DFT results

Formula & Space group & Case & Theory & Remark & Quadrupole coupling eQVzz/h of ¹⁷O [MHz] & Net spin on the atom (in its Voronoi cell) [electrons] \\
\hline
monoclinic HfO$_2$ & - & missing oxygen atom neighboring indium replacing hafnium, charge 0, spin 1/2, on the O site with 3 Hf at a mean 2.08 Å, about C1 symmetry, nucleus: O with 3 Hf at 2.14 to 2.21 Å and 1 In at 2.19 Å, 2.19 Å from the atom with the most spin & r2SCAN on HSE06 geometries & this charge is never the stable one & -1.41 & 0.040 \\
quartz (O$_2$Si) & P3$_2$21, trigonal & nitrogen replacing oxygen neighboring magnesium replacing silicon, charge -1, spin 1, about C1 symmetry, nucleus: O with 1 Si at 1.56 Å and 1 Mg at 1.86 Å, 2.85 Å from the atom with the most spin & r2SCAN on HSE06 geometries & - & -2.22 & 0.054 \\